According to HSE06, the Cl-vacancy pair (ClO–VO) in m-zirconia (charge -2, spin 1/2, on the O site with 4 Zr at a mean 2.21 Å and the O site with 3 Zr at a mean 2.09 Å, about C1 symmetry, nucleus: Zr with 6 O at 2.06 to 2.26 Å, 3.47 Å from the atom with the most spin) (remark: hardly checked against measurements for such a metal; much of the isotropic part may be the PAW potential's error; the isotropic part is numerically unsure by about 3 MHz; the orbital term is left out, and may be large; the isotropic part lacks core polarization) has a ⁹¹Zr hyperfine interaction tensor eigenvalue closest to zero of -6.33 MHz, an intermediate-magnitude principal value of the ⁹¹Zr hyperfine tensor of -13.2 MHz and a largest-magnitude principal value of the ⁹¹Zr hyperfine tensor of -23.3 MHz.